DFT results

Ca8Zn6CdSn in Cmmm; PET-OMat-S (machine-learned potential); formation energy from the elements -0.32 eV per atom
Cu$_{6}$TaVTe$_{8}$ in P-4m2, #115; DFT-PBEsol; formation energy from the elements -0.22 eV per atom
Na$_{2}$SrBe$_{2}$F$_{8}$ in R-3m, #166; DFT-r2SCAN; formation energy from the elements -3.56 eV per atom
ZrWMn$_{4}$ in F-43m, #216; DFT-PBEsol; formation energy from the elements -0.12 eV per atom
SnGe5SeTe5 in Cm; TPSS (remark: doubtful: it includes the strain energy of another functional's geometry); formation energy from the elements -0.17 eV per atom
Ag2CuAlSe4 in I-4; DFT-r2SCAN; formation energy from the elements -0.39 eV per atom
Pd$_{5}$PbGe in P4/mmm, #123; DFT-PBEsol; formation energy from the elements -0.41 eV per atom
CrPt$_{3}$ in Pmmn, #59; DFT-r2SCAN (remark: not the ground state; doubtful: it includes the strain energy of another functional's geometry); formation energy from the elements -0.18 eV per atom
Cu$_{2}$Ge in P4/nmm, #129; DFT-r2SCAN; formation energy from the elements 0.08 eV per atom
NbPt2 in Immm; r²SCAN+rVV10; formation energy from the elements -0.77 eV per atom
TaSn$_{3}$S$_{4}$Te$_{4}$ in Pm, #6; optPBE-vdW (remark: doubtful: it includes the strain energy of another functional's geometry); formation energy from the elements -0.31 eV per atom
Hf$_{4}$NbC$_{4}$ in I4/m, #87; DFT (LDA) (remark: doubtful: it includes the strain energy of another functional's geometry); formation energy from the elements -0.85 eV per atom
Nb$_{2}$CSe$_{2}$ in P-3m1, #164; rVV10; formation energy from the elements -0.76 eV per atom
CaMgSb in I4/mmm, #139; PET-OMat-S (machine-learned potential); formation energy from the elements -0.72 eV per atom
Y$_{3}$Ni$_{2}$Hg$_{3}$ in P-62m, #189; OFR2 (remark: doubtful: it includes the strain energy of another functional's geometry); formation energy from the elements -0.49 eV per atom
LaRh$_{2}$Ga$_{2}$ in P4/nmm, #129; DFT-PBEsol; formation energy from the elements -0.80 eV per atom
TaRh in Pmma, #51; SOGGA; formation energy from the elements -0.47 eV per atom
NiSi$_{2}$P$_{3}$ in Cm, #8; DFT-PBEsol; formation energy from the elements -0.26 eV per atom
LiLaO$_{2}$ in R-3m, #166; DFT-HSE06; formation energy from the elements -2.74 eV per atom
VZrS$_{2}$Se$_{2}$ in C2/m, #12; rev-vdW-DF2; formation energy from the elements -1.14 eV per atom
Hf2TaSe3Te3 in P3m1; DFT-r2SCAN (remark: doubtful: it includes the strain energy of another functional's geometry); formation energy from the elements -1.03 eV per atom
SrMg$_{2}$P$_{2}$O$_{8}$ in P-3, #147; MACE-MPA-0 (machine-learned potential); formation energy from the elements -2.89 eV per atom
Ca4GeTeSe4 in I4/m; N12; formation energy from the elements -1.41 eV per atom
CuZr in Pm-3m, #221; DFT-r2SCAN; formation energy from the elements -0.09 eV per atom